{"formula": "monoclinic ordered In₀.₅Ga₀.₅S₀.₂₅Se₀.₇₅", "sg": "Pm", "xc": "HLE17", "computed electronic band gap [eV]": 1.2}